According to DFT (r2SCAN), the Zr-Ru-Ir-Al compound ZrRuIrAl (F-43m) has a formation energy of -0.97 eV per atom.